Calculated properties

r2SCAN shifted to the HSE06 gap gives FrHS$_2$O$_7$ [P-1, triclinic] a n(0) of 1.55, a high-frequency relative permittivity of 2.39, a n(589 nm) of 1.56, a zero-frequency electronic birefringence Δn(0) of 0.032, a Δn at 589 nm of 0.032 and an Abbe coefficient of 77.
r2SCAN+rVV10 shifted to the HSE06 gap gives BaCaIn2Cl6 [R3] a n(0) of 1.90, a high-frequency relative permittivity of 3.62, a n(589 nm) of 1.97, a zero-frequency electronic birefringence Δn(0) of 0.007, a Δn at 589 nm of 0.018 and an Abbe coefficient of 18.
r2SCAN+U shifted to the HSE06 gap gives Mg$_2$NbMoO$_6$ [R3, rhombohedral] a n(0) of 2.24, a high-frequency relative permittivity of 5.03, a n(589 nm) of 2.43, a zero-frequency electronic birefringence Δn(0) of 0.009, a Δn at 589 nm of 0.013 and an energy at which direct absorption first reaches 1 per micrometre of 2.56 eV.
r2SCAN shifted to the HSE06 gap + spin-orbit coupling gives Na4HgI4 [I4/m] a n(0) of 1.86, a high-frequency relative permittivity of 3.47, a n(589 nm) of 1.93, a zero-frequency electronic birefringence Δn(0) of 0.014, a Δn at 589 nm of 0.021 and an Abbe coefficient of 18.
r2SCAN shifted to the HSE06 gap predicts that Ba2LuTaO6 [Fm-3m] has a n(0) of 2.03, a high-frequency relative permittivity of 4.10, a n(589 nm) of 2.07, an Abbe coefficient of 37, an energy at which direct absorption first reaches 1 per micrometre of 5.05 eV and a calculated absorption onset relative to the band gap of 0.00 eV.
r2SCAN shifted to the HSE06 gap predicts that KSrAsO4 [P212121] has a n(0) of 1.68, a high-frequency relative permittivity of 2.83, a n(589 nm) of 1.70, a zero-frequency electronic birefringence Δn(0) of 0.004, a Δn at 589 nm of 0.004 and an Abbe coefficient of 58.
r2SCAN+rVV10 shifted to the HSE06 gap gives ordered Mg$_{0.5}$Hg$_{0.5}$Br [R-3m, rhombohedral] a n(0) of 2.03, a high-frequency relative permittivity of 4.11, a n(589 nm) of 2.18, a zero-frequency electronic birefringence Δn(0) of 0.180, a Δn at 589 nm of 0.314 and an Abbe coefficient of 7.0.
r2SCAN shifted to the HSE06 gap gives IrSe$_2$F [C2/m, monoclinic] a n(0) of 3.28, a high-frequency relative permittivity of 10.7, a n(589 nm) of 3.86, a zero-frequency electronic birefringence Δn(0) of 0.657, a Δn at 589 nm of 2.047 and an energy at which direct absorption first reaches 1 per micrometre of 1.43 eV.